Computed values

Q: What does r2SCAN+rVV10 give for (0001)-oriented wurtzite Zn<sub>0.67</sub>Mg<sub>0.33</sub>O between short-circuited tantalum-terminated TaC(111) electrodes (8 cation planes thick, ordered alloy with zigzag chains of the rarer cation, rock-salt TaC strained to fit the film, single domain, at the interface that the polarization points away from) (remark: not checked against measurements; an interface reacted)?
A: The areal density of contacts from the film's Mg to the electrode's Ta is 11.0 per nm², the shortest length of contacts from the film's Mg to the electrode's Ta is 3.18 Å and the mean length of contacts from the film's Mg to the electrode's Ta is 3.29 Å.